DFT results

tetragonal AuCd₂GaS₄ (I4̄2m)
functional: DFT (PBEsol)
E_form: -0.51 eV per atom

tetragonal WNi₃AlGa (P4mm)
functional: RPA@r2SCAN
remark: doubtful: it includes the strain energy of another functional's geometry
E_form: -0.28 eV per atom

AgCuInGaSe4 (I-4)
functional: HSE06 hybrid DFT
E_form: -0.59 eV per atom

trigonal HfZrVS₆ (P3m1)
functional: rev-vdW-DF2
E_form: -1.43 eV per atom

hexagonal NbIrSi (P6̄2m)
functional: DFT (PBEsol)
E_form: -0.81 eV per atom

hexagonal LaZnAl (P6₃mc)
functional: BLYP
remark: doubtful: it includes the strain energy of another functional's geometry
E_form: -0.51 eV per atom

monoclinic HfWSe₄ (P2/m)
functional: rVV10
E_form: -0.68 eV per atom

monoclinic CoPtRu₆Si₈ (Pm)
functional: AM05
remark: doubtful: it includes the strain energy of another functional's geometry
E_form: -0.64 eV per atom

tetragonal Mg₂Sc₂Co (I4/mmm)
functional: DFT-LDA
E_form: -0.20 eV per atom

monoclinic SbInO₃ (Cm)
functional: r2SCAN meta-GGA
E_form: -1.60 eV per atom

trigonal VPtSSe₃ (P3m1)
functional: r2SCAN+D3(BJ)
E_form: -0.66 eV per atom

orthorhombic Cu₃Te₂ (Cmcm)
functional: BEEF-vdW
E_form: 0.05 eV per atom

tetragonal Na₃GaI₄ (I4/mmm)
functional: AM05
E_form: -1.21 eV per atom

cubic NaTlGeF₆ (F4̄3m)
functional: DFT-LDA
E_form: -2.61 eV per atom

tetragonal Sr₂RhFeSi₂ (P4̄m2)
functional: HSE06 hybrid DFT
remark: doubtful: it includes the strain energy of another functional's geometry
E_form: -0.40 eV per atom

orthorhombic ScFeSi (Pnma)
functional: PET-OMat-S (machine-learned potential)
E_form: -0.69 eV per atom